amorphous HfO2 with 6.7 OH groups/nm², N atom (in C4H12HfN2; bonded to 2 C and Hf, and to Hf of the surface) of the adsorbed product of the step O-H* + O-Hf(NMe2)3* → (O)2Hf(NMe2)2* + HNMe2 (earlier: Hf(NMe2)4 binds at O-H and loses NMe2 as HNMe2), adsorbate coverage of 0.84 per nm²
functional: r²SCAN on r²SCAN+rVV10 geometries
remark: one small patch, and a learned potential made the glass; the product may have lower forms
atoms-in-molecules (AIM) charge on N in the ground state: -1.31 e
atoms-in-molecules (AIM) charge on N with the core vacancy present and its charge counted: -1.21 e
increase in the adsorbate's Bader electron population with the core hole (an overestimate of the charge transfer): 0.24